DFT results

We ran r2SCAN+rVV10 on the reaction acetone → C3H6O(CH3)* (in which the surface's Si-C bond parts, with what it took from the surface in brackets) on methylated a-SiO2 representing SiOCH, with surface densities of 2.8 nm⁻² for Si-CH3 and 1.4 nm⁻² for OH (1.45 nm² cell) (remark: one patch of a glass that a learned potential made; the slab may have a lower form) and found that its d_TS(O–Si) of the bond formed in the reaction is 1.82 Å, its C-C separation at the saddle point (bond formed in the reaction) is 2.08 Å, its d_TS(Si–C) of the bond cleaved in the reaction is 2.16 Å and its lower bound on the saddle-point imaginary frequency is 756 cm^-1. When the reaction H2O(g) → OH* + H* (dissociative adsorption) at two neighbouring atoms of a step's edge (bare Si and bare Si) on 2×1-reconstructed Si(001) with unrebonded SB steps, otherwise H-terminated (4.73 nm² cell) is calculated with r2SCAN+rVV10, the transition-state interatomic distance of the O–Si bond made in the reaction is 1.82 Å, the transition-state interatomic distance of the H–Si bond made in the reaction is 1.99 Å, the d(O–H) at the TS (bond cleaved) is 1.18 Å and the minimum possible magnitude of the imaginary frequency at the saddle point is 929 cm^-1. We ran r2SCAN+rVV10 on the ligand transfer F* + Sn(acac)2 → acac* + SnF(acac), which hands acac to a top Si atom (originally bonded to 3 N and 1 F) on β-Si3N4(0001) slab whose surface carries 6.0 F atoms and 6.0 NH species per nm² (1.50 nm² cell) and found that its r(O-Si) at the TS, bond formed is 1.74 Å, its r(Sn-F) at the TS, bond formed is 2.11 Å, its Sn-O interatomic distance at the saddle point, shorter of two bonds the reaction breaks is 2.52 Å, its Sn-O interatomic distance at the saddle point, longer of two bonds the reaction breaks is 2.93 Å, its r(F-Si) at the TS, bond broken is 2.27 Å and its lower bound on the imaginary frequency of the first-order saddle point is 138 cm^-1.